First-principles data

Formula; System; Theory; Remark; Result
gaseous Pt(C2Me2)(CO)2; name: (2-butyne)dicarbonylplatinum; PBE0-D3(BJ)//ωB97X-D3(BJ); not checked against measurements; "vertical ionization energy 8.28 eV; adiabatic ionization energy 8.02 eV"
gaseous BH2(NiPr2); name: (diisopropylamino)borane; CCSD(T)//ωB97X-D3(BJ); -; vertical ionization energy 9.22 eV
gaseous PH(NEtMe)2; name: bis(ethylmethylamino)phosphine; CCSD(T)//ωB97X-D3(BJ); not checked against measurements; "vertical ionization energy 7.93 eV; adiabatic ionization energy 7.26 eV"
gaseous NbCl5(C2H4); name: pentachloro(ethylene)niobium; B2GP-PLYP-D3(BJ)//ωB97X-D3(BJ); not checked against measurements; "vertical ionization energy 10.60 eV; adiabatic ionization energy (the cation is rearranged) 9.24 eV; vertical electron affinity 2.62 eV; adiabatic electron affinity 3.06 eV; anion vertical detachment energy 3.27 eV"
gaseous Ta(NMe2)2; name: bis(dimethylamido)tantalum; CCSD(T)//ωB97X-D3(BJ); not checked against measurements; "vertical ionization energy 5.91 eV; adiabatic electron affinity 0.13 eV; anion vertical detachment energy 0.35 eV"
gaseous MoCl5(thf); name: pentachloro(tetrahydrofuran)molybdenum; ωB97M-V//ωB97X-D3(BJ); "not checked against measurements; far from the other functionals"; "vertical ionization energy 8.94 eV; adiabatic ionization energy 8.79 eV; vertical electron affinity 3.73 eV; adiabatic electron affinity 4.07 eV; anion vertical detachment energy 4.24 eV"
gaseous Co(CO)2(NO)(thf); name: dicarbonyl(nitrosyl)(tetrahydrofuran)cobalt; ωB97M-V//ωB97X-D3(BJ); "not checked against measurements; spin-contaminated"; "vertical ionization energy 7.10 eV; adiabatic ionization energy 6.39 eV; adiabatic electron affinity (the anion is in loosely held pieces) 1.13 eV; anion vertical detachment energy (the anion is in loosely held pieces) 2.18 eV"
gaseous V(SMe)4; name: tetrakis(methanethiolato)vanadium; B2GP-PLYP-D3(BJ)//ωB97X-D3(BJ); "not checked against measurements; the double hybrid and the other functionals disagree"; "vertical ionization energy 6.83 eV; adiabatic ionization energy 6.41 eV"
gaseous Cu(OH)(iPr-amd); name: (N,N'-diisopropylacetamidinato)(hydroxo)copper; ωB97M-V//ωB97X-D3(BJ); not checked against measurements; "vertical ionization energy 7.53 eV; adiabatic ionization energy 7.30 eV; anion vertical detachment energy (the anion is rearranged) 3.04 eV"
gaseous NiCl2(OMe2); name: dichloro(dimethyl ether)nickel; r2SCAN-D4//ωB97X-D3(BJ); "not checked against measurements; this method's vertical and adiabatic electronic energies are in an impossible order, so at least one is poor"; vertical ionization energy 9.40 eV
gaseous Nb(tBu)Cl4; name: (tert-butyl)tetrachloroniobium; PBE0-D3(BJ)//ωB97X-D3(BJ); not checked against measurements; "vertical ionization energy 9.50 eV; adiabatic ionization energy (the cation is in loosely held pieces) 7.47 eV; vertical electron affinity 2.39 eV; adiabatic electron affinity 2.73 eV; anion vertical detachment energy 2.95 eV"